* one Cd atom on a free-standing octahedral (1T) SnS₂ monolayer missing one S atom from its upper face: RPBE on r²SCAN+rVV10 geometries (remark: not checked against measurements; may not be converged; a lower state that displaces an atom of the sheet isn't counted) penetration barrier through the sheet from the most stable site 1.11 eV
* single rhenium adatom on suspended monolayer ZrS₂ (1T polytype) without defects: HSE06+rVV10 on r²SCAN+rVV10 geometries (remark: not checked against measurements) penetration barrier through the sheet from the most stable site 1.88 eV
* one Nb atom on suspended single-layer 1H-MoTe₂ with one O substituting for Te on the upper side: rev-vdW-DF2 on r²SCAN+rVV10 geometries (remark: not checked against measurements; the top is a crossing of two electronic states; assumes that the spin changes freely) penetration barrier through the sheet from the most stable site 4.10 eV